DFT results

According to r2SCAN on HSE06 geometries, a defect pair of scandium replacing magnesium and gallium replacing magnesium in B1 MgO (charge +1, spin 1/2, about C2v symmetry, nucleus: Mg with 6 O at 2.02 to 2.15 Å, 4.38 Å from the atom with the most spin, mean of 2 alike) (remark: this charge is never the stable one; the isotropic part lacks core polarization) has an isotropic ²⁵Mg hyperfine coupling a of -7.10 MHz and an axial ²⁵Mg hyperfine coupling b (A∥ = a + 2b) of -0.38 MHz. At the r2SCAN+rVV10 level, the reaction O(surface) + 2 HBr(g) → 2 Br(surface) + H2O(g) on initially bare a-Al2O3 after replacement of 2.7 O/nm² with Br (2 Br per O replaced) (surface unit cell of 1.11 nm²) (remark: not checked against measurements; a rebuilt layer, which a real surface needn't reach; one patch of a glass that a learned potential made) shows a mean reaction energy (from zero up to this coverage) of -1.45 eV and a mean reaction energy (from 0.9 per nm² up to this coverage) of -1.09 eV.